Task: estimate the harmonic transition-state theory on r2SCAN+rVV10//rev-vdW-DF2 result for the reaction Rh(C2H4)2(acac)* → Rh(CH3C(O)CHC(CH2)O)(C2H4)2* + H* on Rh(111) precovered with 1.3 acac per nm² (1.57 nm² cell, acac: acetylacetonate) (remark: the same calculation in rev-vdW-DF2 missed its lab check on clean surfaces' barriers; any barrier to entering the layer is left out; the slab's lower magnetic state isn't used; may be too fast, as any rise to the separated fragments isn't counted).
Answer: log₁₀ of the reaction probability per gas-surface collision at 300 °C, without blocking by the layer 0.0

Q: What does harmonic transition-state theory on optB88-vdW//rev-vdW-DF2 give for the reaction Ru(PhEt)(chd)* → Ru(cyclo[CH2CHCHCHCHCH])(PhEt)* + H* on Ru(10-15) precovered with 5.9 O per nm² (1.69 nm² cell, PhEt: ethylbenzene, chd: 1,3-cyclohexadiene) (remark: the same calculation in rev-vdW-DF2 missed its lab check on clean surfaces' barriers; the layer rearranges into a higher form than its reference, and a lower one may exist; the search may have missed a lower arrangement of the layer; may be too fast, as any rise to the separated fragments isn't counted)?
A: The log₁₀ of the reaction probability per gas-surface collision at 300 °C, without blocking by the layer is 0.0.

Q: What does harmonic transition-state theory on RPBE//rev-vdW-DF2 give for the splitting of surface-bound CH3CH2I into surface-bound C2H5 and one iodine adatom on iridium (111) precovered with methylcyclopentadienyl at an areal density of 1.9 nm⁻² (A = 1.61 nm²) (remark: any barrier to entering the layer is left out; further bonds break past the saddle)?
A: The log₁₀ of the reaction probability per gas-surface collision at 300 °C, without blocking by the layer is -10.5.

Task: estimate the harmonic transition-state theory on RPBE//rev-vdW-DF2 result for the decomposition of surface-bound (CH3)2NNH2 to surface-bound CH3N(CH2)NH2 and H on Mo(110) with 2.7 coadsorbed CH2CHCH2 per nm² (A = 1.12 nm²) (remark: any barrier to entering the layer is left out; may be too fast, as any rise to the separated fragments isn't counted).
Answer: log₁₀ of the reaction probability per gas-surface collision at 300 °C, without blocking by the layer -13.1